* MnGe2O6 (P42/mnm, #136): r2SCAN+U+rVV10 rigidity modulus 144 GPa, tensile modulus 364 GPa
* Na2PtCuSn2 (Cccm, #66): DFT (r2SCAN) rigidity modulus 27 GPa, tensile modulus 69 GPa
* Ca3SbAs (Pnma, #62), interstitial H atom (H_i): the study of a defect (r2SCAN+rVV10, against HSE06's band edges) defect formation energy at mid-gap under the most favorable growth conditions 1.20 eV
* BaCuScSe3 (Cmcm, #63): hybrid DFT (HSE06) computed E_g (direct) 1.78 eV, computed E_g (with SOC) 1.40 eV, ρ 5.53 g/cm3, energy above the lowest-energy combination of other phases -44 meV per atom
* Ti3BO (Pnma, #62): DFT (r2SCAN) rigidity modulus 149 GPa, tensile modulus 358 GPa
* CsYTe2 (R-3m): r2SCAN+rVV10 average volume per atom 38.9 Å³/atom
* ZnBeTe2 (I-42d, #122), (102) face, slab: large: the study of adsorption in HSE06 (starting from r2SCAN+rVV10's structures) ΔE_ads(CO) at the HSE06 level -0.68 eV
* MgAl2GeAs4 (I-42m): DFT (r2SCAN) magnetic moment per atom 0.00 μB/atom
* La2Hg5Ga3 (Cmmm): DFT (r2SCAN) formation energy from the elements -0.39 eV per atom
* BaAl2O4 (P63/mcm): DFT (r2SCAN) magnetic moment per atom 0.00 μB/atom
* Ho2Zn(SO4)2(TeO3)2 (P-1): DFT (r2SCAN) formation energy from the elements -2.09 eV per atom
* 2H-WTe2 (P63/mmc): DFT (r2SCAN) rigidity modulus 23 GPa, tensile modulus 54 GPa [expt.: WTe2 (Pmn21): Young's modulus 149.1 GPa (monolayer)]